Calculated properties

When the band of the symmetric C-H stretch of CH3 bonded to Si (3 modes per cell) at the reacting site after the step O-H* + SiMe3Cl → O-SiMe3* + HCl on OH-covered monoclinic HfO2(-111) (2.3 terminal OH nm⁻², 2.3 bridging OH nm⁻²) (1.3 nm² surface cell) is calculated with rev-vdW-DF2 (remark: not checked against measurements; the product may have lower forms), the surface-normal component of the infrared intensity per cell is 2.1 km/mol.

We ran r2SCAN+rVV10 on the band of the bend of SiH bonded to three Si (2 modes per cell) at the reacting site after the step GeH4(g) → GeH3* + H* (at neighbouring atoms of two dimers in one row (bare Si and bare Ge)) on (2×1) reconstruction of clean Si(001) (2.4 nm² surface cell) (remark: not checked against measurements; this method's intensities are noisy on Si and Ge, and weak ones by twofold or more; the product may have lower forms) and found that its surface-normal component of the infrared intensity per cell is 0.0 km/mol.

When the band of the bend of NH bonded to two Si (the lower in wavenumber of 2 such; one mode per cell) at the reacting site after the step N-H* + MoF6 → N-MoF5* + HF on β-Si3N4(0001) with 6.0 NH2 and 6.0 NH per nm² (1.5 nm² cell) is calculated with r2SCAN+rVV10 (remark: not checked against measurements; the product may have lower forms), the surface-normal component of the infrared intensity per cell is 0.0 km/mol.

When the band of the Si-O stretch of O bonded to Hf and Si (mixed with the Hf-O stretch of O bonded to Hf and Si; motion of the slab's own bonds; one mode per cell) at the reacting site after the step O-Hf(C5H5)(NMe2)2* → O-HfH(C5H5)(NMe2)* + MeN=CH2 (earlier: HfCp(NMe2)3 binds at O-H and loses NMe2 as HNMe2) on low-cristobalite SiO2(101) (single-silanol coverage: 4.9 nm⁻²) (1.6 nm² surface cell) is calculated with rev-vdW-DF2 (remark: not checked against measurements; the product may have lower forms), the surface-normal component of the infrared intensity per cell is 400 km/mol.